V7Sn (Im-3m) was studied in r2SCAN, where its E_f equals -0.01 eV/atom.

AlHTe (P212121) was studied in r²SCAN+rVV10, where its theoretical minimum direct energy gap equals 2.37 eV.

Within r2SCAN, the (211) surface of Co2Be (I4/mcm) is found to have a workfunction of 4.68 eV.

Within r²SCAN+U+rVV10, TiAsO3 (C2) is found to have an atomic volume of 13.4 A^3/atom.

Within spin-polarised G0W0 from HSE06, MnZrO3 (R3c) (start: HSE06) is found to have an energy of the lowest unoccupied d state relative to the CBM (G0W0 on HSE06) of 0.23 eV.

Within r²SCAN+rVV10, ScAl4Bi4 (Pm) is found to have a D_calc of 7.13 g/cm^3, an energy above the lowest-energy combination of other phases of 62 meV atom⁻¹, a cohesive energy E_c of 3.42 eV/atom and a density of states at the Fermi energy of 0.30 per eV per atom.

Within r²SCAN+rVV10, Au2VSb (P-1) is found to have a D_calc of 12.27 g/cm^3, an energy above the lowest-energy combination of other phases of 72 meV atom⁻¹, a cohesive energy E_c of 3.91 eV/atom and a density of states at the Fermi energy of 0.25 per eV per atom.

AgZnGaSe3 (Cm) was studied in r²SCAN+rVV10, where its G equals 21 GPa and its Young's modulus equals 57 GPa.

Within r2SCAN, RuTaO5 (Pbam) is found to have a stabilisation energy of the lowest-energy order found (collinear or non-collinear) with respect to the candidate's own magnetic order of 0.0 meV per magnetic atom, a noncollinear stabilization energy with the crystal structure held fixed of 0.0 meV per magnetic atom, a noncollinear stabilization energy relative to the most stable collinear configuration of 0.0 meV per magnetic atom, an energy lowering from the most stable planar or collinear to a non-coplanar spin structure of 0.0 meV per magnetic atom, an energy gain of the most stable spin configuration, collinear or otherwise, over ferromagnetic alignment of 77 meV per magnetic atom and a net magnetization μ₀M with unconstrained spin directions of 0.00 T.

Within r2SCAN, Nb5CuB3 (Pmmn) is found to have a magnetic moment of 0.00 μ_B/atom.

Within HSE06, Mg3B6C8 (C2221) is found to have a theoretical minimum direct energy gap of 1.19 eV.

Hf2B2Bi (P-6m2) was studied in r2SCAN, where its G equals 68 GPa and its Young's modulus equals 177 GPa.